Simulation summary

Within TASK on r²SCAN geometries, InGaZnO4 (space group R3m) with 6.25% Ti substitution on the In sublattice (7.7×10²⁰ cm⁻³) (Ga and Zn ordered into separate layers, periodic impurities in the neutral charge state, lattice vectors from r2SCAN before doping, SOC off) (remark: not checked against measurements; dopant states pin the Fermi level, so the carrier count is an estimate) is found to have a mean energy of the lowest Ti d level in the conduction band (above the valence band edge) of 3.41 eV, a bottom of the lowest Ti d level in the conduction band (above the valence band edge) of 3.30 eV, a top of the lowest Ti d level in the conduction band (above the valence band edge) of 3.44 eV, a filling of the lowest Ti d level in the conduction band of 18 % and a share on Ti of the lowest Ti d level in the conduction band of 76 %.
Within DFT (r2SCAN), SnO2 (P42/mnm) with Ti on 2.08% of the Sn sites (5.7×10²⁰ cm⁻³) (periodic array of neutral dopants, at the undoped r2SCAN lattice, no spin-orbit coupling) (remark: not checked against measurements) is found to have a mean energy of the lowest Ti d level in the conduction band (above the valence band edge) of 2.93 eV, a bottom of the lowest Ti d level in the conduction band (above the valence band edge) of 2.86 eV, a top of the lowest Ti d level in the conduction band (above the valence band edge) of 3.04 eV, a filling of the lowest Ti d level in the conduction band of 0.0 % and a share on Ti of the lowest Ti d level in the conduction band of 79 %.